Li2O2 (space group C2/m), neutral Li vacancy, Li-rich | DFT-r2SCAN | defect formation enthalpy ΔHf 3.99 eV
Y₂RuAu (space group P4/mmm), neutral Au vacancy (V_Au), in the gold-rich limit | DFT-r2SCAN | defect formation enthalpy ΔHf 1.69 eV
brookite TiO₂, neutral Ti vacancy (V_Ti), in the titanium-rich limit | DFT-r2SCAN | defect formation enthalpy ΔHf 13.81 eV
LaNi₂Si₂ (space group I4/mmm), neutral Si vacancy (V_Si), in the silicon-rich limit | DFT-r2SCAN | defect formation enthalpy ΔHf 2.19 eV
orthorhombic-I HfO₂, neutral O vacancy (V_O), Wyckoff position 8c at (0.0, 0.02, 0.74), O-rich limit | DFT-r2SCAN | defect formation enthalpy ΔHf 6.56 eV
Ba₂HfO₄ (space group I4/mmm), neutral O vacancy (V_O), Wyckoff 4e, x = 0, y = 0, z = 0.16, oxygen-rich growth conditions | DFT-r2SCAN | defect formation enthalpy ΔHf 6.70 eV
K3Dy2YTe6 (space group C2/m), neutral Te vacancy, site 4i at 0.24 0 0.71, Te-rich | r²SCAN+rVV10 | defect formation enthalpy ΔHf 4.52 eV
rutile GeO2 (space group P42/mnm), neutral Ge vacancy, Ge-rich | DFT-r2SCAN | defect formation enthalpy ΔHf 11.65 eV
YP5 (space group P21/m), neutral Y vacancy, Y-rich | DFT-r2SCAN | defect formation enthalpy ΔHf 6.36 eV
MgCN₂ (space group R3̄m), neutral Mg vacancy (V_Mg), in the magnesium-rich limit | DFT-r2SCAN | defect formation enthalpy ΔHf 7.13 eV
ZnC₄N₆ (space group Pnma), neutral C vacancy (V_C), Wyckoff position 4c at (0.06, 0.25, 0.48), C-rich limit | r²SCAN+rVV10 | defect formation enthalpy ΔHf 0.59 eV
MgCuP (space group Pnma), neutral Cu vacancy (V_Cu), in the copper-rich limit | DFT-r2SCAN | defect formation enthalpy ΔHf -0.07 eV
YAG (Y₃Al₅O₁₂), neutral Y vacancy (V_Y), in the yttrium-rich limit | DFT-r2SCAN | defect formation enthalpy ΔHf 15.07 eV
SrCaPdO₃ (space group C2/m), neutral Pd vacancy (V_Pd), in the palladium-rich limit | DFT-r2SCAN | defect formation enthalpy ΔHf 1.90 eV
kilchoanite (Ca₃Si₂O₇), neutral O vacancy (V_O), Wyckoff position 8c at (0.04, 0.68, 0.67), O-rich limit | DFT-r2SCAN | defect formation enthalpy ΔHf 5.78 eV
CeHf₃O₈ (space group P1), neutral Hf vacancy (V_Hf), Wyckoff 1a, (x, y, z) = (0.48, 0.51, 0.95), Hf-rich chemical potentials | DFT-r2SCAN | defect formation enthalpy ΔHf 15.25 eV
Pd₃Bi₂S₂ (space group C2/m), neutral Bi vacancy (V_Bi), Bi-rich chemical potentials, position 4i, (x, y, z) = (0.28, 0, 0.78) | DFT-r2SCAN | defect formation enthalpy ΔHf 0.41 eV
SrPtIn (space group Pnma), neutral Pt vacancy, Pt-rich | DFT-r2SCAN | defect formation enthalpy ΔHf 1.97 eV
double perovskite Ba₂NiWO₆, neutral O vacancy (V_O), in the oxygen-rich limit | r²SCAN+U | defect formation enthalpy ΔHf 5.73 eV
1T-HfTe₂, neutral Te vacancy (V_Te), in the tellurium-rich limit | r²SCAN+rVV10 | defect formation enthalpy ΔHf 3.19 eV
Zr₅Rh₂In₄ (space group Pbam), neutral Zr vacancy (V_Zr), Wyckoff 2a, (x, y, z) = (0, 0, 0), Zr-rich chemical potentials | DFT-r2SCAN | defect formation enthalpy ΔHf 1.51 eV
Zr₂AlC MAX phase, neutral C vacancy (V_C), in the carbon-rich limit | DFT-r2SCAN | defect formation enthalpy ΔHf 3.32 eV
Ca₃Ni₄Ga₄ (space group I4̄3m), neutral Ca vacancy (V_Ca), in the calcium-rich limit | DFT-r2SCAN | defect formation enthalpy ΔHf 2.21 eV
BaAg₂GeS₄ (space group I4̄2m), neutral S vacancy (V_S), in the sulfur-rich limit | DFT-r2SCAN | defect formation enthalpy ΔHf 1.90 eV
Ag3BiCd2O6 (space group C2/m), neutral Ag vacancy, site 4g at 0 0.35 0, Ag-rich | DFT-r2SCAN | defect formation enthalpy ΔHf 1.55 eV
Zn₂Ge₃O₈ (space group C2/m), neutral O vacancy (V_O), O-rich chemical potentials, position 4i, (x, y, z) = (0.1, 0, 0.37) | DFT-r2SCAN | defect formation enthalpy ΔHf 4.77 eV
Mo3Pd2N (space group P4132), neutral N vacancy, N-rich | DFT-r2SCAN | defect formation enthalpy ΔHf 2.81 eV
CuZnTi(PO₄)₃ (space group R3c), neutral Zn vacancy (V_Zn), in the zinc-rich limit | DFT-r2SCAN | defect formation enthalpy ΔHf 6.23 eV
Sr₃(BO₃)P (space group P6₃/mmc), neutral B vacancy (V_B), in the boron-rich limit | DFT-r2SCAN | defect formation enthalpy ΔHf 9.83 eV
KTm2Cu3Se5 (space group Cmcm), neutral Se vacancy, site 4c at 0 0.75 0.25, Se-rich | DFT-r2SCAN | defect formation enthalpy ΔHf 3.26 eV
ScAlO3 perovskite (space group Pnma), neutral Al vacancy, Al-rich | DFT-r2SCAN | defect formation enthalpy ΔHf 13.07 eV
CoTi₂S₄ (space group C2/m), neutral S vacancy (V_S), S-rich chemical potentials, position 4i, (x, y, z) = (0.38, 0, 0.71) | DFT-r2SCAN | defect formation enthalpy ΔHf 3.27 eV